First-principles data

cubic NiRuZnAl (F-43m); r²SCAN; nearest neighbours (Ni–Al): 2.53 Å; nearest neighbours (Ni–Zn): 2.53 Å; nearest neighbours (Ru–Zn): 2.53 Å
SrPdGa4 (Cmcm); r²SCAN; nearest neighbours (Pd–Ga): 2.46 Å; nearest neighbours (Ga–Ga): 2.63 Å; nearest neighbours (Sr–Ga): 3.03 Å
tetragonal CaAg2P2 (I4/mmm); r²SCAN; nearest neighbours (P–P): 2.25 Å; nearest neighbours (Ag–P): 2.64 Å; nearest neighbours (Ca–P): 3.16 Å
RhPtAl2 (I4/mmm); r²SCAN; nearest neighbours (Pt–Al): 2.63 Å; nearest neighbours (Rh–Al): 2.63 Å
CaLa3Pd12 (P4/mmm); r²SCAN; nearest neighbours (Ca–Pd): 2.91 Å; nearest neighbours (Pd–Pd): 2.91 Å; nearest neighbours (La–Pd): 2.93 Å
monoclinic Cu3Zn3(AsO4)4 (P21/c); r2SCAN+U; nearest neighbours (As–O): 1.65 Å; nearest neighbours (Zn–O): 1.90 Å; nearest neighbours (Cu–O): 1.91 Å
monoclinic RbTlMn2Br6 (C2/c); r2SCAN+U+rVV10; nearest neighbours (Mn–Br): 2.47 Å; nearest neighbours (Tl–Br): 3.19 Å; nearest neighbours (Rb–Br): 3.46 Å
tetragonal Fr2PbBr2Cl2 (I4/mmm); r2SCAN+rVV10; nearest neighbours (Pb–Cl): 2.81 Å; nearest neighbours (Pb–Br): 3.00 Å; nearest neighbours (Fr–Br): 3.62 Å